atomic N adsorbed on Ge(100)-(2×1), with one SH and one H on each dimer, and every SH on the same side of the row, coverage 0.78 per nm², reacted: NH2 (with H2 from the surface, on Ge)
functional: HSE06-D3//r2SCAN+rVV10
remark: not checked against measurements; other products may be lower
adsorption energy with surface reaction, referenced to the gas-phase molecule (exothermic negative): -4.43 eV

GaMe3 adsorbed on α-cristobalite SiO2(101) with 4.9 OCH3 per nm², coverage 0.61 per nm², reacted: split into GaC2H6 (on O) and C2H6 (with CH3 from the surface, unbound), 1 Ga-C bond opened
functional: ωB97M-V//r2SCAN+rVV10
remark: not checked against measurements; other products may be lower
adsorption energy with surface reaction, referenced to the gas-phase molecule (exothermic negative): -2.35 eV

SiH2I2 adsorbed on bare hexagonal La2O3(0001), coverage 0.83 per nm², reacted: split into SiH2I (on La and O) and I (on La), 1 I-Si bond opened
functional: ωB97M-V//r2SCAN+rVV10
remark: not checked against measurements; other products may be lower
adsorption energy with surface reaction, referenced to the gas-phase molecule (exothermic negative): -2.87 eV

SiMe3(NMe2) adsorbed on bare amorphous Al2O3, coverage 0.90 per nm², reacted: split into SiC4H12N (on Al and O) and CH3 (on Al), 1 Si-C bond opened
functional: ωB97M-V//r2SCAN+rVV10
remark: not checked against measurements; one small patch, and a learned potential made the glass; other products may be lower
adsorption energy with surface reaction, referenced to the gas-phase molecule (exothermic negative): -2.65 eV

NF3/aminated m-HfO2(001) (3.8 μ-NH2 and 3.8 μ-OH per nm²), coverage 0.95 per nm², reacted: split into NF2 (on N) and F (on Hf), 1 F-N bond opened
functional: r2SCAN+rVV10
remark: not checked against measurements; the surface is metastable, as it has a lower form; other products may be lower
adsorption energy with surface reaction, referenced to the gas-phase molecule (exothermic negative): -2.80 eV

EtSH adsorbed on bare anatase TiO2(001), coverage 0.78 per nm², reacted: split into C2H5S (on Ti) and H (on O), 1 S-H bond opened
functional: rev-vdW-DF2//r2SCAN+rVV10
remark: not checked against measurements; the real surface's reconstruction is left out; the surface is metastable, as it has a lower form; other products may be lower
adsorption energy with surface reaction, referenced to the gas-phase molecule (exothermic negative): -1.60 eV

MgCp2 adsorbed on fluorinated wurtzite ZnO(10-10), with 11.9 F per nm², coverage 0.75 per nm², reacted: split into MgC5H5 (on F and O) and C5H5 (on Zn), 5 Mg-C bonds opened
functional: HSE06-D3//r2SCAN+rVV10
remark: not checked against measurements; the surface is metastable, as it has a lower form; other products may be lower
adsorption energy with surface reaction, referenced to the gas-phase molecule (exothermic negative): -2.43 eV

Cl2 + clean bixbyite In2O3(111) system, coverage 0.56 per nm², reacted: split into Cl (on O) and Cl (on In), 1 Cl-Cl bond opened
functional: HSE06-D3//r2SCAN+rVV10
remark: not checked against measurements; other products may be lower
adsorption energy with surface reaction, referenced to the gas-phase molecule (exothermic negative): -2.04 eV

F2 on clean AlN(10-10), coverage 1.08 per nm², reacted: split into 2 × F (on Al), 1 F-F bond opened
functional: ωB97M-V//r2SCAN+rVV10
remark: not checked against measurements
adsorption energy with surface reaction, referenced to the gas-phase molecule (exothermic negative): -7.01 eV